Relaxed structures from a DFT study of Sn on Ga's site at the Ga core of the Frank partial of vacancy type in GaAs (F-43m)

They can include metastable forms and reference structures, such as a clean host or a free molecule. Learned potentials proposed many of the starting structures, and made any amorphous part.

The defect in the dipole's cell (As308Ga307Sn, charge -1), relaxed in r2SCAN:
616
Lattice="21.3215 -21.2769 -1.8854 20.0624 21.2769 1.9412 0 0 16.0337" pbc="T T T"
As 23.97 -11.87 0.049
Ga 26.29 -11.032 0.026
As 26.294 -8.576 0.027
Ga 21.703 -7.745 0.047
Ga 28.544 -7.599 0
As 33.084 -7.496 0.026
Ga 7.86 -6.635 0.047
As 21.705 -5.302 0.043
As 28.493 -5.189 -0.018
Ga 24.003 -4.524 0.017
As 7.909 -4.166 0.035
Ga 30.593 -3.967 0.019
Ga 10.272 -3.613 -0.03
Ga 3.349 -2.954 0.034
As 24.069 -2.093 -0.018
As 3.494 -0.469 0.046
As 19.105 -18.339 0.098
Ga 21.49 -17.576 0.098
As 21.583 -15.113 0.075
Ga 23.94 -14.332 0.061
Ga 16.965 -14.071 0.082
As 17.01 -11.612 0.073
Ga 19.355 -10.934 0.065
Ga 12.427 -10.393 0.081
As 19.381 -8.488 0.061
As 12.442 -7.939 0.092
Ga 14.811 -7.383 0.06
Ga 35.272 -6.276 0.056
As 14.843 -4.953 0.06
Ga 17.19 -4.326 0.065
As 35.28 -3.744 0.058
Ga 37.634 -2.851 0.063
As 17.243 -1.909 0.089
Ga 19.56 -1.175 0.068
Ga 12.696 -0.593 0.094
As 37.711 -0.353 0.056
Ga 14.958 2.11 0.216
As 12.6 1.737 0.868
Sn 30.01 -1.659 0.981
Ga 9.474 7.567 1.789
As 27.484 -2.001 1.927
As 7.358 6.186 1.94
As 14.097 7.642 1.924
As 9.531 10.022 1.879
Ga 11.696 11.305 1.906
Ga 27.458 -14.285 2.036
As 27.472 -11.785 2.04
Ga 29.682 -10.618 2.018
As 29.754 -8.161 2.033
Ga 25.143 -7.773 2.034
As 25.122 -5.331 2.027
Ga 27.376 -4.42 1.994
As 4.5 -3.832 2.036
Ga 6.888 -3.162 2.036
Ga 23.026 -1.257 2.037
As 7.168 -0.649 2.024
Ga 4.809 0.322 2.024
As 22.999 1.174 2.039
Ga 31.942 1.188 2.049
Ga 25.315 1.934 2.023
As 4.966 2.822 2.013
Ga 7.373 3.611 2.019
As 32.203 3.628 2.035
Ga 34.586 4.092 2.033
As 25.313 4.347 2.022
As 18.542 4.52 2.042
Ga 27.658 4.923 2.027
Ga 20.832 5.298 2.024
As 34.676 6.567 2.019
As 27.726 7.361 2.011
As 20.848 7.739 1.994
Ga 30.101 7.878 2.014
Ga 23.164 8.475 1.999
Ga 16.34 8.577 1.964
As 30.12 10.334 2.004
As 23.187 10.92 1.986
As 16.309 11.019 1.953
Ga 25.526 11.604 1.993
Ga 18.612 11.863 1.968
As 25.559 14.053 1.982
As 18.636 14.32 1.96
Ga 20.974 15.104 1.971
As 21.041 17.565 1.964
As 22.678 -18.404 2.107
Ga 17.937 -17.484 2.102
As 25.117 -15.144 2.069
As 18.066 -15.003 2.086
Ga 20.425 -14.272 2.081
As 20.479 -11.81 2.069
As 13.549 -11.316 2.076
Ga 22.814 -11.043 2.056
Ga 15.902 -10.701 2.077
As 22.835 -8.589 2.05
As 15.923 -8.253 2.076
As 8.953 -7.559 2.059
Ga 18.272 -7.613 2.067
Ga 11.303 -6.957 2.067
Ga 31.929 -6.876 2.058
As 18.297 -5.179 2.069
As 11.318 -4.474 2.071
Ga 20.613 -4.447 2.054
As 31.911 -4.418 2.069
Ga 13.728 -4.112 2.066
Ga 34.024 -2.985 2.056
As 20.705 -2.012 2.056
As 13.7 -1.717 2.073
Ga 16.079 -1.078 2.078
As 34.051 -0.293 2.051
Ga 38.95 0.456 2.059
As 16.259 1.312 2.09
Ga 18.528 2.09 2.058
Ga 13.997 5.25 2.127
As 11.572 4.74 2.536
As 12.745 1.498 3.384
Ga 30.281 -1.608 3.556
As 10.85 6.876 3.663
Ga 12.902 8.264 3.906
As 12.896 10.693 3.926
As 15.148 14.241 3.949
Ga 26.281 -11.021 4.045
As 26.294 -8.559 4.044
As 12.444 -7.927 4.048
Ga 28.525 -7.528 4.028
As 28.483 -5.117 4.04
Ga 24.023 -4.52 4.047
Ga 3.349 -2.957 4.032
As 24.161 -2.089 4.049
Ga 19.561 -1.169 4.044
As 3.499 -0.473 4.003
Ga 1.16 0.399 4
Ga 35.355 0.517 4.039
As 26.42 1.139 4.041
Ga 21.871 2.012 4.043
Ga 15.043 2.106 4.024
As 8.552 2.616 4.046
As 35.62 3.061 4.043
Ga 3.746 3.656 3.999
As 21.921 4.448 4.034
Ga 24.232 5.181 4.041
Ga 17.435 5.342 4.043
As 31.211 6.977 4.035
Ga 33.58 7.503 4.029
As 24.275 7.615 4.003
As 17.441 7.775 3.987
Ga 26.613 8.275 3.993
Ga 19.737 8.583 3.998
As 26.64 10.711 3.991
As 19.749 11.032 3.978
Ga 29.012 11.258 4.006
Ga 15.13 11.763 3.956
Ga 22.075 11.795 3.986
As 22.118 14.253 3.977
Ga 24.47 14.97 3.987
Ga 17.463 15.128 3.962
As 17.5 17.598 3.956
Ga 19.867 18.4 3.963
As 19.968 20.878 3.954
As 19.108 -18.34 4.109
Ga 21.493 -17.578 4.112
As 21.583 -15.114 4.089
Ga 23.939 -14.333 4.077
Ga 16.953 -14.089 4.088
As 23.966 -11.867 4.064
As 17.006 -11.626 4.078
Ga 19.352 -10.938 4.074
Ga 12.433 -10.381 4.066
As 19.384 -8.49 4.069
Ga 21.709 -7.743 4.058
As 33.099 -7.527 4.069
Ga 14.81 -7.363 4.086
Ga 7.852 -6.631 4.062
Ga 35.276 -6.28 4.067
As 21.72 -5.299 4.056
As 14.834 -4.927 4.093
Ga 17.187 -4.322 4.073
As 7.893 -4.158 4.065
Ga 30.589 -3.898 4.109
As 35.28 -3.745 4.058
Ga 37.632 -2.85 4.07
As 17.244 -1.905 4.059
Ga 26.477 -1.245 4.074
Ga 12.7 -0.786 4.13
As 37.709 -0.351 4.061
Ga 8.241 0.116 4.149
As 30.663 0.659 4.083
As 19.567 1.262 4.086
As 28.756 4.113 4.052
As 15.174 4.498 4.087
Ga 31.137 4.527 4.07
Ga 10.261 -3.637 4.176
Ga 11.027 3.089 4.25
As 10.344 -1.218 4.814
Ga 28.618 1.82 4.829
Ga 9.559 7.326 5.787
As 9.596 9.869 5.832
As 7.347 6.149 5.902
As 13.998 7.512 5.94
Ga 11.702 11.27 5.942
Ga 27.493 -14.305 6.048
As 27.489 -11.799 6.036
Ga 29.716 -10.661 5.955
As 29.772 -8.186 6.001
As 4.464 -3.847 6.045
Ga 22.976 -1.268 6.035
Ga 4.661 0.342 6.033
As 22.953 1.164 6.042
Ga 25.242 1.895 6.041
As 4.949 2.824 6.002
Ga 7.373 3.603 6.019
As 25.349 4.331 6.028
Ga 27.678 5.055 6.029
Ga 20.814 5.289 6.037
As 34.66 6.536 6.035
As 27.711 7.456 6.018
As 20.859 7.733 5.997
Ga 30.102 7.904 6.031
Ga 16.251 8.509 5.981
Ga 23.172 8.478 6.003
As 30.127 10.354 6.017
As 23.188 10.921 5.992
As 16.284 10.972 5.965
Ga 25.53 11.586 6
Ga 18.591 11.841 5.978
As 25.557 14.041 5.994
As 18.626 14.304 5.968
Ga 20.966 15.096 5.976
As 21.04 17.559 5.967
As 22.69 -18.403 6.119
Ga 17.935 -17.487 6.111
As 25.136 -15.144 6.077
As 18.059 -15.006 6.095
Ga 20.418 -14.272 6.09
As 20.476 -11.809 6.079
As 13.533 -11.307 6.083
Ga 22.811 -11.037 6.067
Ga 15.895 -10.723 6.082
As 22.838 -8.582 6.063
As 15.921 -8.279 6.077
Ga 25.147 -7.755 6.051
As 8.966 -7.564 6.066
Ga 18.266 -7.624 6.074
Ga 11.352 -7.085 6.08
Ga 31.913 -6.826 6.057
As 25.139 -5.311 6.057
As 18.287 -5.19 6.073
As 11.403 -4.658 6.084
Ga 20.602 -4.457 6.059
Ga 27.39 -4.365 6.08
As 31.921 -4.332 6.088
Ga 13.739 -4.007 6.098
Ga 6.83 -3.162 6.066
Ga 34.071 -2.972 6.07
As 20.657 -2.023 6.054
As 27.671 -1.956 6.137
As 13.846 -1.564 6.136
Ga 16.195 -1.035 6.075
As 6.918 -0.632 6.086
As 34.142 -0.334 6.066
Ga 38.959 0.454 6.066
Ga 31.991 0.947 6.099
As 16.057 1.367 6.129
Ga 18.391 2.106 6.072
As 32.18 3.474 6.067
Ga 34.548 4.052 6.051
As 18.511 4.533 6.066
Ga 13.901 5.065 6.073
As 12.107 3.425 6.384
As 10.375 -1.182 7.34
Ga 28.604 1.809 7.303
As 10.705 6.854 7.843
Ga 29.532 -1.709 7.921
Ga 12.84 8.177 7.944
Ga 26.289 -11.033 8.046
As 26.293 -8.578 8.048
Ga 28.544 -7.612 8.028
As 28.529 -5.212 8.042
Ga 10.272 -3.611 7.985
Ga 26.314 -1.285 8.05
Ga 8.329 0.212 7.964
Ga 1.159 0.401 8.04
As 30.539 0.49 8.039
As 26.386 1.114 8.041
As 19.568 1.258 8.044
Ga 21.869 2.013 8.045
As 8.583 2.823 8.046
Ga 3.767 3.657 8.008
As 28.735 4.116 8.02
As 21.925 4.449 8.034
Ga 31.121 4.498 8.047
Ga 24.232 5.186 8.011
As 31.204 6.955 8.033
Ga 33.567 7.503 8.033
As 24.27 7.619 8.013
As 17.45 7.775 7.982
Ga 26.608 8.273 8.036
Ga 19.743 8.581 7.991
As 12.888 10.632 7.951
As 26.635 10.708 8.016
As 19.749 11.029 7.983
Ga 29.004 11.259 8.017
Ga 15.114 11.745 7.963
Ga 22.073 11.791 7.992
As 15.147 14.233 7.96
As 22.108 14.247 7.984
Ga 24.456 14.96 7.991
Ga 17.463 15.125 7.97
As 17.504 17.598 7.961
Ga 19.875 18.403 7.97
As 19.994 20.881 7.961
As 19.107 -18.341 8.116
Ga 21.491 -17.576 8.116
As 21.583 -15.114 8.092
Ga 23.939 -14.332 8.079
Ga 16.939 -14.101 8.098
As 23.969 -11.871 8.067
As 16.996 -11.635 8.09
Ga 19.342 -10.948 8.083
Ga 12.424 -10.397 8.099
As 19.373 -8.5 8.078
As 12.439 -7.942 8.108
Ga 21.695 -7.753 8.068
As 33.085 -7.487 8.068
Ga 14.808 -7.387 8.076
Ga 7.859 -6.632 8.063
Ga 35.278 -6.274 8.076
As 21.696 -5.312 8.067
As 14.838 -4.956 8.075
Ga 23.993 -4.535 8.06
Ga 17.184 -4.328 8.077
As 7.909 -4.163 8.051
Ga 30.571 -3.868 8.066
As 35.29 -3.744 8.08
Ga 3.349 -2.954 8.051
Ga 37.642 -2.854 8.081
As 24.037 -2.105 8.069
As 17.227 -1.911 8.092
Ga 19.538 -1.173 8.063
Ga 12.696 -0.592 8.106
As 3.495 -0.469 8.063
As 37.719 -0.356 8.076
Ga 35.368 0.508 8.074
As 35.621 3.046 8.051
As 15.115 4.513 8.116
Ga 17.39 5.344 8.076
Ga 14.956 2.111 8.228
Ga 10.731 4.351 8.16
As 12.6 1.738 8.883
Ga 9.475 7.566 9.802
As 14.102 7.635 9.947
As 9.534 10.022 9.889
Ga 11.696 11.309 9.94
Ga 29.692 -10.629 10.031
As 29.769 -8.173 10.046
Ga 27.42 -4.365 10.034
As 27.732 -1.942 10.033
Ga 22.915 -1.244 10.045
As 7.169 -0.648 10.042
Ga 4.81 0.321 10.041
Ga 25.301 1.948 10.044
As 4.967 2.822 10.029
Ga 7.374 3.611 10.035
As 25.298 4.358 10.037
Ga 27.644 4.925 10.04
Ga 20.829 5.301 10.037
As 7.359 6.185 9.955
As 34.645 6.517 10.036
As 27.721 7.362 10.026
As 20.846 7.741 10.008
Ga 30.096 7.877 10.035
Ga 23.16 8.479 10.013
Ga 16.343 8.575 9.982
As 30.117 10.333 10.022
As 23.186 10.924 10.001
As 16.312 11.017 9.972
Ga 25.524 11.607 10.008
Ga 18.615 11.862 9.985
As 25.558 14.056 9.998
As 18.638 14.319 9.977
Ga 20.976 15.103 9.987
As 21.043 17.564 9.98
As 22.679 -18.405 10.124
Ga 17.934 -17.49 10.117
As 25.118 -15.145 10.085
As 18.06 -15.009 10.102
Ga 20.421 -14.274 10.097
Ga 27.459 -14.287 10.052
As 20.478 -11.812 10.085
As 27.475 -11.788 10.056
As 13.54 -11.333 10.091
Ga 22.814 -11.04 10.073
Ga 15.892 -10.715 10.092
As 22.841 -8.584 10.068
As 15.913 -8.265 10.091
Ga 25.152 -7.755 10.053
As 8.951 -7.557 10.075
Ga 18.261 -7.624 10.082
Ga 11.301 -6.957 10.082
Ga 31.9 -6.791 10.063
As 25.155 -5.307 10.051
As 18.279 -5.189 10.083
As 11.316 -4.474 10.087
Ga 20.59 -4.455 10.069
As 31.896 -4.285 10.067
Ga 13.725 -4.112 10.081
As 4.501 -3.832 10.053
Ga 6.889 -3.161 10.054
Ga 34.055 -2.944 10.072
As 20.626 -2.018 10.066
As 13.694 -1.718 10.086
Ga 16.07 -1.078 10.087
As 34.066 -0.312 10.067
Ga 38.955 0.454 10.077
Ga 31.851 0.966 10.064
As 22.981 1.183 10.053
As 16.256 1.311 10.103
Ga 18.523 2.091 10.07
As 32.149 3.462 10.053
Ga 34.532 4.026 10.05
As 18.54 4.521 10.056
Ga 14 5.245 10.147
As 11.572 4.739 10.553
As 12.745 1.497 11.4
As 10.851 6.876 11.679
Ga 12.904 8.26 11.927
As 12.901 10.689 11.949
Ga 28.52 -7.586 12.037
As 28.514 -5.197 12.032
Ga 23.992 -4.538 12.046
Ga 3.35 -2.957 12.05
As 24.021 -2.109 12.022
Ga 26.299 -1.299 12.019
As 3.5 -0.473 12.021
Ga 1.162 0.399 12.018
As 26.381 1.104 12.043
Ga 15.045 2.1 12.042
Ga 3.747 3.655 12.015
As 31.202 6.941 12.039
Ga 33.567 7.482 12.041
As 24.27 7.624 12.018
As 17.444 7.773 12.006
Ga 26.608 8.279 12.006
Ga 19.739 8.582 12.016
As 26.637 10.714 12.006
As 19.75 11.031 11.996
Ga 29.009 11.262 12.02
Ga 15.135 11.762 11.974
Ga 22.075 11.795 12.004
As 15.153 14.241 11.968
As 22.118 14.253 11.994
Ga 24.47 14.971 12.004
Ga 17.468 15.126 11.98
As 17.506 17.595 11.973
Ga 19.871 18.399 11.98
As 19.972 20.877 11.972
As 19.106 -18.341 12.125
Ga 21.491 -17.58 12.128
As 21.58 -15.117 12.104
Ga 23.936 -14.338 12.092
Ga 16.943 -14.1 12.104
As 23.961 -11.875 12.079
As 16.998 -11.636 12.094
Ga 26.276 -11.035 12.06
Ga 19.344 -10.948 12.09
Ga 12.431 -10.384 12.079
As 26.283 -8.579 12.058
As 19.374 -8.5 12.084
As 12.441 -7.931 12.063
Ga 21.696 -7.756 12.072
As 33.082 -7.487 12.062
Ga 14.806 -7.367 12.101
Ga 7.852 -6.63 12.08
Ga 35.277 -6.272 12.08
As 21.695 -5.315 12.067
As 14.827 -4.931 12.109
Ga 17.178 -4.326 12.089
As 7.894 -4.158 12.083
Ga 30.555 -3.853 12.05
As 35.285 -3.743 12.073
Ga 37.638 -2.852 12.087
As 17.216 -1.908 12.078
Ga 19.521 -1.165 12.063
Ga 12.703 -0.786 12.15
As 37.712 -0.355 12.077
As 30.531 0.481 12.084
Ga 35.358 0.51 12.062
As 19.555 1.265 12.102
Ga 21.857 2.02 12.056
As 8.552 2.616 12.063
As 35.616 3.047 12.058
As 28.729 4.106 12.061
As 15.178 4.491 12.105
As 21.913 4.455 12.05
Ga 31.116 4.479 12.06
Ga 24.222 5.193 12.055
Ga 17.438 5.339 12.062
Ga 10.262 -3.637 12.194
Ga 29.499 -1.705 12.161
Ga 8.243 0.116 12.166
Ga 11.028 3.089 12.267
As 10.346 -1.218 12.834
Ga 28.593 1.806 12.802
Ga 9.56 7.324 13.804
As 27.637 -1.962 13.938
As 7.347 6.147 13.919
As 9.6 9.868 13.85
Ga 11.692 11.296 13.945
Ga 29.719 -10.669 13.976
As 29.776 -8.195 14.017
As 25.134 -5.316 14.049
Ga 27.385 -4.371 14.004
As 31.903 -4.289 14.046
Ga 22.924 -1.262 14.035
Ga 25.224 1.905 14.03
As 4.95 2.824 14.019
Ga 7.374 3.602 14.036
As 25.341 4.338 14.037
Ga 27.669 5.062 14.04
As 34.65 6.52 14.048
As 14.002 7.504 13.957
As 27.707 7.462 14.029
As 20.86 7.732 14.018
Ga 30.1 7.899 14.031
Ga 16.254 8.506 13.999
Ga 23.172 8.478 14.024
As 30.125 10.35 14.025
As 23.188 10.921 14.011
As 16.287 10.97 13.983
Ga 25.53 11.586 14.018
Ga 18.594 11.839 13.996
As 25.558 14.041 14.012
As 18.628 14.303 13.987
Ga 20.968 15.095 13.994
As 21.041 17.559 13.986
As 22.689 -18.403 14.136
Ga 17.934 -17.485 14.125
As 25.135 -15.145 14.093
As 18.061 -15.003 14.111
Ga 20.42 -14.272 14.105
Ga 27.493 -14.307 14.065
As 20.476 -11.81 14.095
As 27.489 -11.803 14.052
As 13.535 -11.302 14.097
Ga 22.81 -11.039 14.083
Ga 15.896 -10.72 14.097
As 22.836 -8.584 14.076
As 15.919 -8.278 14.093
Ga 25.144 -7.76 14.061
As 8.967 -7.567 14.081
Ga 18.264 -7.624 14.089
Ga 11.352 -7.086 14.096
Ga 31.902 -6.8 14.057
As 18.281 -5.192 14.089
As 11.403 -4.659 14.102
Ga 20.594 -4.459 14.073
Ga 13.739 -4.008 14.117
As 4.465 -3.847 14.063
Ga 6.831 -3.162 14.084
Ga 34.074 -2.959 14.079
As 20.621 -2.025 14.067
Ga 16.197 -1.036 14.107
As 6.919 -0.633 14.103
As 34.135 -0.337 14.078
Ga 4.662 0.342 14.051
Ga 38.958 0.453 14.084
Ga 31.951 0.886 14.057
As 22.938 1.168 14.053
Ga 18.391 2.105 14.094
As 32.16 3.433 14.051
Ga 34.529 4.033 14.059
As 18.513 4.532 14.087
Ga 13.904 5.059 14.091
Ga 20.814 5.289 14.059
As 13.847 -1.565 14.16
As 16.058 1.365 14.15
As 12.107 3.423 14.402
Ga 28.586 1.835 15.276
As 10.375 -1.183 15.36
Ga 26.347 -1.248 15.935
As 10.704 6.855 15.862
As 12.884 10.638 15.948
Ga 8.329 0.212 15.982
As 26.383 1.138 16.026
Ga 3.766 3.656 16.024
As 28.736 4.131 16.027
Ga 31.124 4.517 16.03
Ga 24.236 5.181 16.032
As 31.206 6.97 16.033
Ga 33.571 7.511 16.044
As 24.273 7.615 16.032
As 17.451 7.774 16.001
Ga 12.837 8.181 15.95
Ga 19.744 8.58 16.011
As 26.636 10.706 16.033
As 19.75 11.028 16.002
Ga 29.006 11.255 16.031
Ga 15.113 11.747 15.977
Ga 22.074 11.791 16.012
As 15.145 14.235 15.973
As 22.109 14.246 16.003
Ga 24.457 14.96 16.009
Ga 17.462 15.125 15.986
As 17.503 17.598 15.981
Ga 19.874 18.403 15.988
As 19.993 20.881 15.978
Ga 1.158 0.4 16.057
Ga 35.358 0.512 16.101
As 30.592 0.672 16.087
As 19.572 1.257 16.067
Ga 21.874 2.009 16.067
As 8.583 2.823 16.064
As 35.618 3.054 16.066
As 21.929 4.446 16.056
As 15.116 4.512 16.135
Ga 17.392 5.344 16.096
Ga 26.611 8.271 16.054
Ga 10.731 4.352 16.177
